Calculated properties

Q: What does PBE give for TaFe4Ge2 (R3m)?
A: The formation energy is -0.2 eV/atom.

Q: What does r2SCAN+U give for FeK2IO6 (Fm-3m)?
A: The formation energy is -1.3 eV/atom.

Q: What does r2SCAN give for HfMnPb2O6 (Fm-3m)?
A: The formation energy is -2.2 eV/atom.

Q: What does r2SCAN give for cubic PdK2Br6?
A: The formation energy is -1.1 eV/atom.

Task: estimate the r2SCAN result for CuNiBaGe2 (I-4m2).
Answer: formation energy -0.4 eV/atom

Task: estimate the r2SCAN+rVV10 result for BiRbS2 (R-3m).
Answer: formation energy -0.9 eV/atom

Q: What does PBE give for Cu2Cs10Te2Se5 (Cm)?
A: The formation energy is -0.9 eV/atom.

Task: estimate the r2SCAN result for Li3Ti4O9 (Amm2).
Answer: formation energy -3.0 eV/atom

Q: What does HSE06 give for AuRbS (Cmcm)?
A: The formation energy is -0.8 eV/atom.

Q: What does PBE give for V2Ba3O8 (R-3m)?
A: The formation energy is -2.9 eV/atom.

Task: estimate the r2SCAN result for CoKS2 (C2/c).
Answer: formation energy -0.8 eV/atom

Q: What does r2SCAN give for NpF4 (C2/m)?
A: The formation energy is -3.9 eV/atom.

Task: estimate the PBE result for AlTa4Ge (F222).
Answer: formation energy -0.2 eV/atom

Task: estimate the r2SCAN result for BaTa2O11As2 (R-3m).
Answer: formation energy -2.4 eV/atom

Q: What does r2SCAN+rVV10 give for KBa2Te3 (C2/m)?
A: The formation energy is -1.7 eV/atom.

Task: estimate the r2SCAN+rVV10 result for Ti2NiN3 (P-3m1).
Answer: formation energy -1.3 eV/atom

Task: estimate the r2SCAN result for BeBaGeO4 (Cm).
Answer: formation energy -2.6 eV/atom

Task: estimate the PBE result for CoEr2BaO5 (Immm).
Answer: formation energy -2.7 eV/atom

Q: What does r2SCAN+rVV10 give for LiBe2PCl2 (P-3m1)?
A: The formation energy is -1.2 eV/atom.

Task: estimate the r2SCAN result for rock-salt EuS (Fm-3m).
Answer: formation energy -2.5 eV/atom
As measured, EuS (Fm-3m) has a formation enthalpy of -451.9 kJ/mol (cubic, 298 K).

Task: estimate the HSE06 result for SrCrSb (P4/nmm).
Answer: formation energy -0.8 eV/atom

Task: estimate the r2SCAN result for BiCrO3 (C2/c).
Answer: formation energy -1.8 eV/atom

Task: estimate the HSEsol result for LaTlSe2 (I41/amd).
Answer: formation energy -1.5 eV/atom

Task: estimate the r2SCAN result for PtYSi (Imm2).
Answer: formation energy -1.3 eV/atom